Calculated properties

Calculations on orthorhombic ZrBaSe3 [Pnma] with r²SCAN+rVV10 yield an E_form of -1.96 eV per atom.
With r2SCAN, we obtain for hexagonal Ga4Cu6Ca [P-6m2] an E_form of -0.18 eV per atom.
Calculations on monoclinic NpU2Tl3Te6 [C2/m] with r²SCAN+rVV10 yield an E_form of -0.90 eV per atom.
With r2SCAN, we obtain for trigonal GaCuSe2 [P3m1] an E_form of -0.48 eV per atom. When GaCuSe2 (I-42d) is measured, the formation enthalpy is -316.6 kJ/mol.
Calculations on monoclinic PtNiSr2O6 [P2_1/c] with r²SCAN+U yield an E_form of -1.80 eV per atom.
With r²SCAN+rVV10, we obtain for hexagonal PbNaAs [P6_3mc] an E_form of -0.36 eV per atom.
With r2SCAN, we obtain for orthorhombic CdK2SiO4 [Pca2_1] an E_form of -2.22 eV per atom.
Calculations on tetragonal Ru5MnZr2B2 [P4/mbm] with r2SCAN yield an E_form of -0.60 eV per atom.